## GaMgBi2 (P4/mmm)
DFT (PBEsol) results
remark: doubtful
density of states within about 0.4 eV of the Fermi energy: 0.458 states/eV per atom

## SrPdSb (P63/mmc), neutral antimony self-interstitial (Sb(i)), 24-atom cell
DFT (r2SCAN) results
remark: doubtful
density of states within about 0.4 eV of the Fermi energy: 0.339 states/eV per atom

## Zr10AlSnSb4 (C2), neutral Sb interstitial, 32-atom cell
HSE12s results
density of states within about 0.4 eV of the Fermi energy: 0.533 states/eV per atom

## RhNiCu2 (010) surface (C2/m), 5.1 Å film
DFT (r2SCAN) results
total magnetic moment per atom: 0.39 μB/atom